Relaxed structures from a DFT study of an O vacancy near the interface of SiO2 on the polar faces of Al0.25Ga0.75N

They can include metastable forms and reference structures, such as a clean host or a free molecule. Learned potentials proposed many of the starting structures, and made any amorphous part.

A periodic cell (Al40Ga118H12N150O145Si66), relaxed in HSE06:
531
Lattice="11.0371 11.4701 0 -11.9201 11.4701 0 0.8757 -0.6175 24.9292" pbc="T T T"
N -2.982 7.176 0.494
N -9.174 8.836 0.457
N 2.304 8.835 0.457
N -3.423 18.645 0.495
N -6.852 11.062 0.603
N 4.626 11.061 0.6
N -2.073 4.155 0.695
N 3.297 5.713 0.734
N 0.165 6.442 0.72
N -6.055 7.931 0.701
N 5.424 7.93 0.701
N -2.515 15.625 0.697
N 2.855 17.183 0.732
N -0.277 17.913 0.72
N -5.678 16.36 0.757
N 5.8 16.36 0.754
N -1.104 1.132 0.941
N 1.038 3.39 0.863
N -0.72 9.562 0.855
N -3.692 10.319 0.859
N 7.786 10.319 0.859
N -10.033 11.882 0.879
N 1.444 11.882 0.878
N -1.546 12.602 0.942
N -4.693 13.373 0.882
N 6.785 13.372 0.88
N 0.595 14.861 0.862
N -1.16 21.032 0.855
N -7.782 14.161 0.965
N 3.695 14.161 0.962
Ga -1.182 7.711 1.24
Ga -7.382 9.298 1.227
Ga 4.096 9.298 1.226
Ga -1.624 19.181 1.242
Ga -0.321 4.696 1.349
Ga -3.448 5.406 1.256
Ga 1.925 7.03 1.278
Ga -4.256 8.509 1.314
Ga 7.223 8.509 1.315
Al -10.421 10.062 1.289
Al 1.057 10.062 1.288
Ga -8.171 12.316 1.327
Ga 3.307 12.315 1.324
Ga -0.763 16.166 1.35
Ga -3.889 16.876 1.259
Ga 1.483 18.502 1.277
Ga -2.464 2.391 1.416
Ga 2.792 3.969 1.438
Al 5.022 6.17 1.387
Al -1.989 10.853 1.446
Al 9.49 10.853 1.445
Ga -5.124 11.553 1.362
Ga 6.354 11.552 1.36
Ga -2.905 13.862 1.417
Ga 2.349 15.44 1.435
Al 4.58 17.64 1.384
Al 0.596 1.652 1.467
Al 0.154 13.122 1.466
Ga -6.008 14.639 1.513
Ga 5.469 14.638 1.508
N -3.44 5.451 3.245
N -1.201 7.72 3.218
N -7.368 9.228 3.227
N 4.111 9.227 3.227
N 1.107 9.982 3.206
N -3.882 16.92 3.248
N -1.643 19.19 3.22
N 0.665 21.453 3.206
N 0.631 1.644 3.329
N -0.305 4.691 3.293
N 5.011 6.218 3.287
N 1.976 7.013 3.263
N -4.315 8.485 3.262
N 7.164 8.483 3.263
N -2.03 10.795 3.317
N 9.448 10.794 3.317
N -5.142 11.559 3.311
N 6.336 11.558 3.309
N -8.188 12.326 3.297
N 3.289 12.325 3.294
N 0.189 13.114 3.329
N -0.748 16.161 3.294
N 4.568 17.689 3.283
N 1.534 18.485 3.262
N 2.812 3.998 3.37
N -2.942 13.876 3.359
N 8.536 13.876 3.357
N -6.006 14.677 3.423
N 5.472 14.676 3.419
N 2.369 15.468 3.368
Ga -2.084 4.211 3.928
Al 3.266 5.75 3.914
Ga 0.168 6.483 3.879
Ga -2.961 7.223 3.896
Al -6.051 7.989 3.868
Al 5.427 7.988 3.869
Al 2.388 8.759 3.887
Ga -0.692 9.5 3.864
Ga -3.815 10.274 3.92
Ga 7.664 10.273 3.918
Ga -6.9 11.021 3.925
Ga 4.578 11.02 3.922
Ga -9.966 11.798 3.88
Ga 1.512 11.797 3.879
Ga -1.592 12.594 3.933
Ga 9.887 12.594 3.931
Ga 3.684 14.126 3.949
Ga -2.526 15.681 3.931
Al -5.595 16.446 3.929
Al 5.883 16.447 3.922
Al 2.824 17.221 3.912
Ga -0.274 17.952 3.88
Ga -3.404 18.691 3.9
Al 1.947 20.23 3.886
Ga -1.133 20.971 3.864
Ga 1.034 3.437 3.951
Ga -4.706 13.344 3.975
Ga 6.772 13.343 3.972
Ga -7.793 14.127 3.955
Ga 0.591 14.908 3.95
N 3.238 5.757 5.816
N -2.951 7.248 5.848
N -6.059 8.028 5.778
N 5.42 8.026 5.78
N 2.409 8.74 5.813
N -0.698 9.512 5.81
N -9.977 11.812 5.825
N 1.501 11.81 5.823
N -5.587 16.443 5.826
N 5.889 16.445 5.817
N 2.796 17.229 5.813
N 1.967 20.211 5.813
N -1.14 20.984 5.812
N 1 3.445 5.88
N -2.033 4.216 5.874
N 0.191 6.453 5.852
N -3.852 10.311 5.877
N 7.628 10.309 5.875
N -6.874 11.011 5.89
N 4.603 11.008 5.886
N -1.596 12.584 5.867
N 9.882 12.584 5.865
N -4.723 13.311 5.908
N 6.754 13.31 5.905
N -7.799 14.121 5.894
N 3.677 14.12 5.887
N 0.557 14.916 5.881
N -2.475 15.685 5.876
N -0.252 17.923 5.854
N -3.393 18.714 5.853
Al 1.932 6.983 6.422
Al -7.33 9.256 6.448
Al 4.148 9.254 6.449
Ga -2.042 10.781 6.445
Ga 9.436 10.782 6.445
Al 1.491 18.455 6.42
Ga 0.621 1.623 6.47
Ga 2.786 3.96 6.456
Al -0.291 4.698 6.452
Ga -3.395 5.466 6.515
Ga 5.017 6.248 6.501
Ga -1.171 7.745 6.458
Ga -4.299 8.508 6.494
Ga 7.179 8.507 6.496
Ga 1.06 10.033 6.453
Al -5.149 11.562 6.49
Al 6.328 11.557 6.482
Ga -8.217 12.313 6.479
Ga 3.262 12.311 6.476
Ga 0.18 13.093 6.47
Ga -2.933 13.869 6.459
Ga 8.545 13.869 6.455
Ga -6.015 14.656 6.497
Ga 5.46 14.659 6.485
Ga 2.344 15.431 6.45
Al -0.735 16.167 6.456
Ga -3.833 16.931 6.526
Ga 4.575 17.72 6.497
Ga -1.613 19.215 6.457
Ga 0.619 21.504 6.452
N -0.29 4.668 8.335
N 1.935 6.962 8.325
N -0.738 16.138 8.341
N 1.493 18.435 8.323
N 0.653 1.579 8.413
N 2.817 3.92 8.391
N -1.197 7.772 8.404
N -7.294 9.233 8.361
N 4.184 9.231 8.362
N -10.407 10.096 8.418
N 1.071 10.094 8.417
N -2.035 10.766 8.379
N 9.443 10.769 8.381
N -5.153 11.587 8.388
N 6.324 11.578 8.378
N -8.245 12.357 8.432
N 3.236 12.355 8.429
N 0.215 13.05 8.413
N -2.936 13.855 8.376
N 8.54 13.856 8.373
N 5.429 14.7 8.438
N 2.376 15.393 8.383
N -1.639 19.244 8.403
N -3.439 5.445 8.466
N -6.412 6.249 8.49
N 5.068 6.246 8.495
N -4.34 8.482 8.457
N 7.139 8.48 8.46
N -6.042 14.694 8.453
N -3.874 16.907 8.482
Ga 0.122 6.464 8.934
Ga 2.387 8.762 8.909
Al -7.796 14.147 8.938
Al 3.68 14.148 8.931
Ga -0.32 17.935 8.929
Ga 1.947 20.235 8.909
Ga 1.037 3.392 9.032
Ga -2.059 4.166 9.012
Ga 3.283 5.684 9.026
Ga -3.815 10.283 8.994
Ga 7.663 10.282 8.996
Ga -6.913 11.044 9.018
Ga 4.566 11.041 9.02
Al -9.96 11.842 9.041
Al 1.52 11.839 9.038
Ga -1.608 12.571 8.966
Ga 9.872 12.573 8.966
Ga -4.691 13.384 9.047
Ga 6.77 13.381 9.016
Ga 0.598 14.866 9.022
Ga -2.496 15.62 9.041
Ga 2.842 17.157 9.02
Ga -2.96 7.241 9.099
Al -6.051 8.009 9.145
Al 5.428 8.007 9.148
Ga -0.698 9.54 9.074
Al -5.595 16.421 9.137
Al 5.883 16.423 9.13
Ga -3.401 18.709 9.1
Ga -1.139 21.01 9.068
N 2.364 8.689 10.845
N -7.825 14.196 10.773
N 3.65 14.196 10.767
N 1.923 20.164 10.847
N -2.042 4.106 10.922
N 0.161 6.487 10.857
N -3.784 10.29 10.906
N 7.699 10.29 10.913
N -1.608 12.577 10.862
N 9.86 12.588 10.868
N -0.281 17.964 10.852
N 0.996 3.31 10.977
N 3.208 5.724 11.009
N -2.94 7.242 11.039
N -6.948 11.024 11.002
N 4.535 11.022 11.007
N -9.927 11.861 10.993
N 1.559 11.857 10.989
N -4.633 13.388 11.012
N 6.815 13.385 10.966
N 0.562 14.793 10.963
N -2.474 15.55 10.963
N 2.767 17.198 11.001
N -3.38 18.71 11.039
N -6.132 8.08 11.137
N 5.347 8.078 11.14
N -0.648 9.578 11.071
N -5.605 16.401 11.097
N 5.874 16.402 11.091
N -1.09 21.053 11.066
Al 1.881 6.954 11.162
Al 1.44 18.428 11.157
Al 0.549 1.541 11.548
Ga -0.279 4.673 11.516
Ga -2.047 10.827 11.548
Ga 9.436 10.834 11.531
Ga -5.127 11.577 11.5
Ga 6.356 11.581 11.509
Ga -8.117 12.47 11.489
Ga 3.366 12.471 11.49
Al 0.123 13.022 11.522
Al 8.583 13.84 11.541
Ga -0.708 16.151 11.516
Ga 2.753 3.892 11.641
Al 3.945 9.335 11.649
Ga 1.178 10.05 11.556
Ga -10.301 10.053 11.552
Ga -6.093 14.549 11.578
Ga 5.38 14.551 11.568
Ga 2.316 15.366 11.633
Ga -3.758 16.873 11.646
Ga -3.317 5.407 11.653
Ga -1.142 7.738 11.731
Ga -4.256 8.543 11.671
Ga 7.222 8.541 11.678
Al -7.532 9.337 11.652
Al -2.847 13.807 11.662
Ga -1.583 19.212 11.724
Ga 4.974 6.217 11.797
Ga 4.532 17.689 11.79
O -6.864 13.464 13.03
O 4.618 13.458 13.025
O -8.772 9.729 13.11
O 2.685 9.73 13.103
O -0.224 12.524 13.149
O 0.232 0.946 13.162
H 2.804 3.787 13.165
O 8.873 13.605 13.232
H 2.364 15.262 13.156
O -0.552 16.66 13.247
H -1.383 19.333 13.243
O -0.11 5.145 13.252
H -0.939 7.846 13.251
O -5.03 11.401 13.274
O 6.491 11.402 13.279
O -2.798 5.247 13.371
O -3.945 8.937 13.435
O 7.524 8.922 13.445
O -3.249 16.72 13.368
O 4.968 6.051 13.626
O -2.437 11.111 13.61
O 4.514 17.517 13.616
O 9.078 11.044 13.717
Si -1.733 12.722 13.758
Si 9.854 12.553 13.94
Si -3.988 10.435 14
Si 7.495 10.415 14.027
Si -1.411 5.234 14.182
Si -1.856 16.756 14.168
O 3.256 7.691 14.638
Si -6.732 13.74 14.64
Si 4.74 13.737 14.637
O 2.807 19.153 14.649
Si -8.47 9.268 14.689
Si 2.995 9.272 14.682
O -5.547 14.876 14.768
O 5.914 14.878 14.776
O -7.078 10.017 14.944
O 4.382 10.034 14.926
Si 4.126 6.356 14.964
Si 3.673 17.812 14.957
O 3.265 14.171 15.143
O -1.325 4 15.216
O 2.989 5.223 15.239
O -1.41 6.545 15.169
O -8.199 14.184 15.151
O -1.792 15.51 15.184
O 2.533 16.678 15.224
O -1.865 18.058 15.158
O -1.444 13 15.342
O -0.853 1.457 15.474
O -4.539 10.505 15.531
O 6.916 10.483 15.548
O -6.328 12.479 15.549
O 5.148 12.479 15.55
O 0.676 14.68 15.632
O 1.146 3.231 15.683
Si 2.676 3.746 15.822
O -9.601 9.55 15.814
O 1.868 9.541 15.811
Si -6.089 10.916 15.85
Si 2.206 15.2 15.799
O -3.75 5.579 15.891
Si 5.369 10.914 15.851
Si -0.899 14.421 15.939
O -4.193 17.065 15.887
Si -0.42 2.948 16.002
Si -4.819 15.55 16.061
Si 6.661 15.534 16.065
O -6.454 6.553 16.322
O 5.028 6.577 16.335
Si -2.555 6.657 16.284
Si -3.003 18.146 16.284
O -2.857 8.254 16.525
O 8.612 8.269 16.536
O -1.009 21.11 16.646
O -0.572 9.642 16.654
O -3.803 14.487 16.725
O 7.684 14.476 16.73
O -6.016 15.738 17.138
Si 0.956 9.383 17.159
O 5.47 15.721 17.151
Si 0.52 20.857 17.158
O 4.902 10.568 17.35
O 2.956 3.787 17.39
Si -2.022 9.38 17.353
Si 9.464 9.39 17.355
O -6.542 10.576 17.354
O 2.46 15.248 17.373
O -1.314 14.497 17.515
O -0.87 3.046 17.566
O -2.886 10.726 17.637
O 8.608 10.742 17.633
Si 5.572 5.761 17.663
O -2.04 6.166 17.738
Si 5.124 17.217 17.656
O -2.472 17.644 17.728
O 1.07 7.928 17.912
O 0.633 19.401 17.911
Si -2.857 14.425 18.049
Si -2.424 2.961 18.067
O -10.057 10.531 18.23
O 1.428 10.526 18.229
O -4.588 6.263 18.49
O 6.907 6.26 18.49
O 4.372 5.63 18.726
Si 2.655 16.062 18.731
O 3.912 17.087 18.704
Si 3.116 4.602 18.75
Si -3.075 5.768 18.919
O -1.618 8.903 18.851
Si -6.537 11.01 18.909
Si 4.933 10.999 18.905
O -3.047 13.052 18.853
O 8.418 13.057 18.868
Si -3.498 17.236 18.913
O -2.049 20.383 18.851
O 1.813 5.531 18.982
Si -3.45 11.504 18.964
Si 8.026 11.505 18.962
O -3.329 15.625 19.047
O 1.361 17 18.983
O -2.915 4.157 19.059
O 4.047 12.345 19.111
O -7.432 12.352 19.107
O -5.018 11.401 19.207
O 6.458 11.38 19.184
Si 1.369 7.057 19.274
Si 0.933 18.531 19.274
O 3.387 3.42 19.804
O -7.029 9.722 19.785
O 4.447 9.713 19.786
Si -10.235 11.086 19.757
Si 1.245 11.081 19.754
O 2.942 14.882 19.783
O 2.107 1.161 19.966
O 2.597 7.798 20.014
O 1.662 12.628 19.963
O 2.166 19.269 20.008
Si -8.333 13.313 20.072
Si 3.143 13.309 20.068
Si -1.528 9.834 20.183
Si 9.951 9.84 20.186
O -0.284 10.85 20.178
O 11.195 10.857 20.189
O -2.591 6.487 20.277
O 0.081 6.887 20.264
O -2.809 10.794 20.271
O 8.666 10.794 20.269
O -3.018 17.953 20.272
O -0.352 18.371 20.27
Si -8.208 9.093 20.711
Si 3.266 9.09 20.713
O -9.334 10.247 20.799
O 2.144 10.248 20.801
Si -1.312 7.119 21.046
Si -1.747 18.593 21.049
O -1.452 8.71 21.319
O -1.898 20.183 21.32
O -7.571 13.354 21.491
O 3.902 13.358 21.489
O -6.129 11.216 22.11
O 5.35 11.218 22.104
O -7.839 8.648 22.234
O 3.638 8.647 22.237
O -1.397 6.458 22.555
Si -6.672 12.633 22.599
Si 4.803 12.634 22.595
O -1.836 17.931 22.556
O 5.361 4.203 23.239
O -5.333 8.639 23.183
O 6.144 8.638 23.183
O 4.919 15.676 23.236
O -0.001 4.293 23.299
O 1.564 7.312 23.265
O -0.442 15.764 23.3
O 1.124 18.784 23.265
O -1.26 1.922 23.392
O -2.694 4.101 23.4
O 2.765 4.703 23.36
O -4.08 6.258 23.41
O 7.399 6.258 23.41
O -5.482 13.417 23.375
O -1.703 13.394 23.392
O 5.993 13.418 23.372
O -3.135 15.574 23.401
O 2.323 16.174 23.358
O 1.554 0.871 23.523
Ga -5.452 10.377 23.543
Ga 6.025 10.378 23.539
O 1.111 12.341 23.522
O 4.68 6.615 23.562
O -2.745 8.33 23.584
O 8.732 8.329 23.586
Si 2.711 8.376 23.559
O -1.137 10.346 23.644
O 10.341 10.346 23.645
O -3.709 10.906 23.594
O 7.769 10.905 23.592
O 4.238 18.087 23.562
Si 2.272 19.847 23.558
Ga 1.204 5.571 23.695
Si -2.524 6.745 23.683
O -9.445 9.865 23.685
O 2.03 9.863 23.685
O -7.79 12.139 23.742
O 3.687 12.136 23.739
Ga -4.898 15.189 23.735
Ga 6.58 15.189 23.732
Ga 0.762 17.043 23.695
Si -2.965 18.214 23.684
Si -1.263 3.465 23.808
Si -1.705 14.936 23.81
Ga -0.192 0.59 23.89
Si 4.213 5.079 23.862
Si -5.326 7.237 23.855
Si 6.153 7.237 23.856
Ga -0.635 12.061 23.891
Si 3.771 16.551 23.86
Si -2.608 9.854 24.02
Si 8.87 9.853 24.021
Si 2.286 11.415 24.049
Si -9.191 11.416 24.051
H 1.943 2.754 24.769
H 0.101 9.044 24.765
H -3.855 12.725 24.788
H 7.625 12.724 24.786
H 1.499 14.224 24.768
H -0.34 20.513 24.765
H -6.813 13.578 24.882
H 4.663 13.578 24.879
